Simulation summary

[DFT-r2SCAN] ScFe3B2 in P6/mmm, (11-20) surface: γ_surf = 2.51 J m-2
[DFT-r2SCAN] Zr3Ir in I-42m, (411) surface: γ_surf = 1.86 J m-2
[DFT-r2SCAN] Ti4N in C2/m, (11-2) surface: γ_surf = 2.15 J m-2
[r2SCAN+rVV10] Cd3Te2S in P3m1, (01-13) surface: γ_surf = 0.42 J m-2
[DFT-r2SCAN] Nb4FeP in I422, (110) surface: γ_surf = 2.59 J m-2
[r2SCAN+rVV10] chalcopyrite cadmium germanium diphosphide, (102) surface: γ_surf = 0.88 J m-2
[DFT-r2SCAN] Heusler ThAu2In, (110) surface: γ_surf = 1.04 J m-2
[DFT-r2SCAN] MgSnN2 in Pna21, (210) surface (remark: may be polar): γ_surf = 1.88 J m-2
[r2SCAN+rVV10] Ga2AlAsS3 in Cm, (31-1) surface: γ_surf = 0.73 J m-2
[DFT-r2SCAN] Mn3Se2S4 in P2_1/c, (302) surface (remark: perhaps lowered by a distortion): γ_surf = 0.54 J m-2
[DFT-r2SCAN] V3Mo2B6 in Cmmm, (111) surface: γ_surf = 2.89 J m-2
[r2SCAN+rVV10] Mg4TeSe3 in Pmn21, (120) surface: γ_surf = 0.54 J m-2
[DFT-r2SCAN] ordered In0.75Al0.25N in I-42m, (102) surface: γ_surf = 1.73 J m-2
[r2SCAN+rVV10] ordered Hg0.5Zn0.5Se in R3m, (10-14) surface: γ_surf = 0.41 J m-2
[r2SCAN+rVV10] Ca3PCl3 perovskite, (310) surface: γ_surf = 0.69 J m-2
[r2SCAN+rVV10] wurtzite-derived beryllium silicon nitride, (100) surface: γ_surf = 2.86 J m-2
[DFT-r2SCAN] Sr2NiNbO6 in Fm-3m, (210) surface: γ_surf = 1.33 J m-2
[DFT-r2SCAN] cubic disodium tungstate, (210) surface: γ_surf = 0.64 J m-2
[DFT-r2SCAN] ordered CuTe0.5S0.5 in Pca2_1, (102) surface: γ_surf = 0.30 J m-2
[r2SCAN+rVV10] In2Te2S in R3m, (0001) surface (remark: may be polar): γ_surf = 0.18 J m-2
[r2SCAN+rVV10] ordered ZnSnSb0.5P1.5 in C2, (100) surface: γ_surf = 0.82 J m-2
[DFT-r2SCAN] Sc2Ni6B in Fm-3m, (100) surface: γ_surf = 2.10 J m-2
[DFT-r2SCAN] WTc2Si in Fm-3m, (111) surface: γ_surf = 2.97 J m-2
[DFT-r2SCAN] MnFe4Ge6 in C2, (11-1) surface: γ_surf = 1.18 J m-2